Computed values

* (010)-oriented monoclinic Ca₂VN₃ surface (space group C2/c), terminated by 2 Ca, with 2 N beneath, from the bulk band edges: HSE06 IP 3.11 eV